{"compound": "PH₃/TiC(100) adsorption system with a bare substrate", "system": "coverage 0.82 per nm², reacted: split into PH2 (on C and Ti) and H (on C), 1 P-H bond opened", "method": "RPBE", "remark": "the same calculation in r2SCAN+rVV10 missed its lab check; other products may be lower", "reactive adsorption energy from the gas (negative if exothermic) [eV]": -0.71}
{"compound": "2H-MoS2", "space_group": "P63/mmc", "system": "F on S's site", "method": "DFT-HSE06", "remark": "this method missed its lab check", "transition level ε(0/+) measured down from the CBM [eV]": 0.85}
{"compound": "orthorhombic iridium monosilicide", "space_group": "Pnma", "system": "vacancy-mediated ruthenium diffusion, substitutional on the Ir site, paired with an Ir vacancy, b < a < c setting", "method": "optB86b-vdW on r²SCAN geometries", "remark": "not checked against measurements", "impurity–vacancy binding energy (positive if attractive) [eV]": 0.04}
{"compound": "cubic scandium sesquioxide", "system": "tantalum-on-scandium substitution, 24d site, coordinated by 6 O at 2.12 Å on average, elemental reservoirs", "method": "DFT-HSE06", "remark": "a hybrid suits this metal reservoir poorly; not checked against measurements", "formation energy at the VBM for charge state -2 [eV]": 15.42}
{"compound": "amorphous Si₂N₂O terminated with 1.7 NH₂, 3.4 OH and 3.4 NH groups per nm²", "system": "etch step (*NH)2(*O)Si(OH) + HF(g) → (*NH)2(*O)SiF + H2O(g) (HF replacing OH), reacting Si: initial d(Si-O) = 1.62, 1.66 Å, d(Si-N) = 1.70, 1.73 Å, 1.62 Å bond broken, 1.18 nm² supercell", "method": "r²SCAN+rVV10", "remark": "this method missed its lab check on barriers; its edge-sharing tetrahedra may be unusually reactive; one patch of a glass that a learned potential made; one site of one small amorphous model; the surface is metastable, as it has a lower form", "E(TS) − E(adsorbed reactants) [eV]": 1.47}
{"compound": "near-interface V_O, amorphous SiO₂ on 1L MoS₂", "system": "3.2 Å into the amorphous SiO2 from interface 1, total charge 0, reaction: Si-Si + H2 → Si-H + H-Si", "method": "HSE06+D3(BJ) + transition-state theory with a kT/h prefactor", "remark": "one path at one site in one model; may include a change elsewhere in the stack; not checked against measurements", "lg(kf/s⁻¹), ZPE-corrected, at 125 °C": -16.8, "lg(kf/s⁻¹), ZPE-corrected, at 400 °C": -4.4, "decadic logarithm of the ZPVE-corrected rate constant of the reverse reaction in s⁻¹ at 125 °C": -25.1, "decadic logarithm of the ZPVE-corrected rate constant of the reverse reaction in s⁻¹ at 400 °C": -9.3}
{"compound": "Si• with Ge, O and Si back bonds near the interface of HfO₂/SiO₂ on Si₀.₅Ge₀.₅(001) coherently strained to Si", "system": "0.4 Å into the Si0.5Ge0.5 from interface 4, the lower (001) face of Si0.5Ge0.5 against SiO2, total charge 0, reaction: Si-H + HF → Si-F + H2", "method": "HSE06 + transition-state theory with a kT/h prefactor", "remark": "one path at one site in one model; an end point may not be fully relaxed; not checked against measurements", "lg(kf/s⁻¹), ZPE-corrected, at 125 °C": -6.7, "lg(kf/s⁻¹), ZPE-corrected, at 400 °C": 1.5, "decadic logarithm of the ZPVE-corrected rate constant of the reverse reaction in s⁻¹ at 125 °C": -19.6, "decadic logarithm of the ZPVE-corrected rate constant of the reverse reaction in s⁻¹ at 400 °C": -6.1}
{"compound": "beta-gallium sesquioxide", "system": "sulfur-on-oxygen substitution paired with an oxygen vacancy defect, O sites: CN = 3 to Ga, d_avg = 1.91 Å, and CN = 3 to Ga, d_avg = 1.87 Å, M = 1 μB (q = +1), 0 μB (q = 0), metastable at q = +1", "method": "DFT-HSE06", "remark": "one charge is never the lowest (negative U); the host also self-traps holes; such energies were too low in their lab check", "Eem^vert (h⁺ capture, initial q = 0) [eV]": 0.89, "vertical hole photoionization energy of the defect in charge state +1 [eV]": 3.23}